DFT results

| Compound | System | Theory | Remark | EA (vertical) [eV] |
|---|---|---|---|---|
| gaseous TiI2 | name: titanium diiodide | PBE0-D3(BJ)//ωB97X-D3(BJ) | not checked against measurements; probably a little low, as the bonds to iodine come out too short | 1.53 |